DFT results

Q: What does PET-OMat-S (machine-learned potential) give for the (100) surface plane of LaPdNiSb₂ (P4/nmm) (6.8-Å-thick slab)?
A: The specific surface energy is 0.78 J m⁻².

Q: What does rMS-RPBEl give for a neutral Ir vacancy in Sc2IrNi3 (R-3m) (24-atom cell, from the pure elements) (remark: doubtful: it includes the strain energy of another functional's geometry)?
A: The defect formation energy is 3.17 eV.

Task: estimate the DFT (r2SCAN) result for ordered Ba₀.₅Sr₀.₅Te (R-3m).
Answer: average electron effective mass 0.37 m0

Q: What does HISS give for Mg substituting for Sc in ScHf2Pt2 (P4/mbm) (1 in 6)?
A: The DOS within ~0.4 eV of E_F is 0.531 states/eV per atom.

Task: estimate the hybrid DFT (HSE06) result for a substitutional Nb impurity at the Mg site (NbMg) in AlB2-type magnesium diboride (12.5% Nb-doped).
Answer: DOS within ~0.4 eV of E_F 0.205 states/eV per atom

Task: estimate the DFT (r2SCAN) result for a neutral vacant As site (VAs) (site 1 of 2) in ordered GaAs₀.₄Sb₀.₆ (Cm) (30-atom simulation cell, with respect to the elemental phases) (remark: doubtful: a label or description may not fit the structure that was computed).
Answer: defect formation energy 3.37 eV

Task: estimate the DFT (r2SCAN) result for the (110) surface plane of Rh₃NiGa₂ (P4/mmm) (6.3-Å-thick slab).
Answer: specific surface energy 1.73 J m⁻²

Q: What does MACE-MPA-0 (machine-learned potential) give for Ga3Al2As2Sb3 (I-4m2)?
A: The modulus of rigidity (Hill average) is 27.61 GPa, the isotropic Young's modulus in the Voigt–Reuss–Hill (VRH) scheme is 70.78 GPa, the elastic constant C11 is 96.33 GPa, the elastic constant C12 is 21.98 GPa, the elastic constant C13 is 42.98 GPa and the elastic constant C33 is 77.56 GPa.

Task: estimate the hybrid DFT (HSE06) result for a neutral vacant O site (Va_O) (site 2 of 2) in Ca₂VO₃ (Immm) (36-atom simulation cell, with respect to the elemental phases) (remark: doubtful: it includes the strain energy of another functional's geometry).
Answer: defect formation energy 6.34 eV

Q: What does DFT (r2SCAN) give for neutral Au on the Pt site (AuPt) (site 3 of 3) in La₄Pt₃Au (Pmm2) (periodic cell with 32 atoms)?
A: The DOS within ~0.4 eV of E_F is 0.751 states/eV per atom.

Task: estimate the DFT (PBEsol) result for the (101) surface plane of HfZr₄C₄ (I4/m) (11.8-Å-thick slab).
Answer: electron work function 2.86 eV

Task: estimate the DFT (PBEsol) result for Y₆As₂SbBi₃ (P-1).
Answer: DOS within ~0.4 eV of E_F 0.200 states/eV per atom